When PtNiGeSi in P4mm is calculated with PBE, the average DOS within approximately ±0.2 eV of the Fermi level is 0.287 states/eV per atom.
When Hf2S3Te in P3m1 is calculated with PET-OMAD-S (machine-learned potential) (remark: doubtful: it includes the strain energy of another functional's geometry), the formation enthalpy is -1.40 eV per atom.
We ran HSEsol on Sr2MnPtO6 in P4/mmm and found that its magnetization M is 0.38 Bohr magnetons per atom.
We ran PBEsol on the Co-Fe compound CoFe in Cmmm and found that its mass per unit volume is 8.761 g/cm3, its avg. NN distance rNN is 2.410 angstrom, its lattice constant a is 2.779 angstrom, its unit-cell parameter b is 3.975 angstrom, its unit-cell edge length c is 3.939 angstrom and its closest interatomic contact involving cobalt is 2.410 angstrom. Measurements on CoFe (wairauite, Pm-3m) find a density of 8.2 g/cm³.